DFT results

Q: What does r²SCAN give for Hg2SnSiP4 (space group I-4)?
A: The wavenumber ν̃ of the most intense IR line is 449 1/cm, the I_IR of the strongest band is 1160 km/mol, the total IR intensity is 3303 km/mol and the highest longitudinal-optic (LO) polar mode frequency is 463 1/cm.

Q: What does r2SCAN+U and HSE06 give for FeSO₄ (space group Pnma, #62)?
A: The wavenumber ν̃ of the most intense IR line is 1100 1/cm, the I_IR of the strongest band is 1041 km/mol, the total IR intensity is 4175 km/mol and the highest longitudinal-optic (LO) polar mode frequency is 1239 1/cm.

Q: What does r²SCAN give for AgZrO(AsO4) (space group C2/c)?
A: The wavenumber ν̃ of the most intense IR line is 425 1/cm, the I_IR of the strongest band is 1394 km/mol, the total IR intensity is 7918 km/mol and the highest longitudinal-optic (LO) polar mode frequency is 899 1/cm.

Q: What does r2SCAN+rVV10 and HSE06 give for C22H12MnO8 (space group P-1)?
A: The wavenumber ν̃ of the most intense IR line is 2915 1/cm, the I_IR of the strongest band is 8491 km/mol, the total IR intensity is 22342 km/mol and the highest longitudinal-optic (LO) polar mode frequency is 3205 1/cm.

Task: estimate the r²SCAN result for GaCdON (space group Pca2₁, #29).
Answer: wavenumber ν̃ of the most intense IR line 472 1/cm, I_IR of the strongest band 721 km/mol, total IR intensity 2914 km/mol and highest longitudinal-optic (LO) polar mode frequency 704 1/cm

Task: estimate the r²SCAN result for LaGaO3 (space group Imma).
Answer: wavenumber ν̃ of the most intense IR line 299 1/cm, I_IR of the strongest band 852 km/mol, total IR intensity 4433 km/mol and highest longitudinal-optic (LO) polar mode frequency 669 1/cm

Q: What does r²SCAN give for GaLa₃OS₅ (space group Pnma, #62)?
A: The wavenumber ν̃ of the most intense IR line is 200 1/cm, the I_IR of the strongest band is 760 km/mol, the total IR intensity is 6143 km/mol and the highest longitudinal-optic (LO) polar mode frequency is 448 1/cm.

Task: estimate the r²SCAN result for X1-La₂SiO₅.
Answer: wavenumber ν̃ of the most intense IR line 842 1/cm, I_IR of the strongest band 811 km/mol, total IR intensity 6648 km/mol and highest longitudinal-optic (LO) polar mode frequency 1024 1/cm

Task: estimate the PBEsol+U result for orthorhombic CuGeO₃ (space group Pmma, #51).
Answer: wavenumber ν̃ of the most intense IR line 523 1/cm, I_IR of the strongest band 639 km/mol, total IR intensity 2480 km/mol and highest longitudinal-optic (LO) polar mode frequency 833 1/cm

Q: What does r2SCAN+rVV10 and r2SCAN give for Au₂Ba₄AsP (space group P2/m, #10)?
A: The wavenumber ν̃ of the most intense IR line is 174 1/cm, the I_IR of the strongest band is 615 km/mol, the total IR intensity is 2656 km/mol and the highest longitudinal-optic (LO) polar mode frequency is 224 1/cm.

Task: estimate the r²SCAN result for SnMg₃SrN₄ (space group Cm, #8).
Answer: wavenumber ν̃ of the most intense IR line 608 1/cm, I_IR of the strongest band 1167 km/mol, total IR intensity 7921 km/mol and highest longitudinal-optic (LO) polar mode frequency 732 1/cm

Task: estimate the r2SCAN+rVV10 and r2SCAN result for RbSH (space group P21/m).
Answer: wavenumber ν̃ of the most intense IR line 122 1/cm, I_IR of the strongest band 68.0 km/mol, total IR intensity 196 km/mol and highest longitudinal-optic (LO) polar mode frequency 2644 1/cm

Task: estimate the r2SCAN and HSE06 result for perovskite PdRbF₃.
Answer: wavenumber ν̃ of the most intense IR line 431 1/cm, I_IR of the strongest band 950 km/mol, total IR intensity 1176 km/mol and highest longitudinal-optic (LO) polar mode frequency 504 1/cm

Q: What does r2SCAN+rVV10 and r2SCAN give for SeS₂ (space group P1, #1)?
A: The wavenumber ν̃ of the most intense IR line is 207 1/cm, the I_IR of the strongest band is 8.22 km/mol, the total IR intensity is 37.7 km/mol and the highest longitudinal-optic (LO) polar mode frequency is 461 1/cm.

Task: estimate the r2SCAN+U and HSE06 result for FeOF (space group P4₂/m, #84).
Answer: wavenumber ν̃ of the most intense IR line 446 1/cm, I_IR of the strongest band 647 km/mol, total IR intensity 1948 km/mol and highest longitudinal-optic (LO) polar mode frequency 753 1/cm

Task: estimate the r²SCAN result for PbSO3 (space group Pnma).
Answer: wavenumber ν̃ of the most intense IR line 863 1/cm, I_IR of the strongest band 1215 km/mol, total IR intensity 3589 km/mol and highest longitudinal-optic (LO) polar mode frequency 1011 1/cm